Computed values

With r²SCAN+U ΔSCF, scaled to measurement, we obtain for potassium tetrafluoroaluminate in P4/mbm, No. 127 an E_abs(Eu²⁺, lowest 4f→5d) of 3.32 eV and a Eu²⁺ 5d–4f emission energy of 2.98 eV.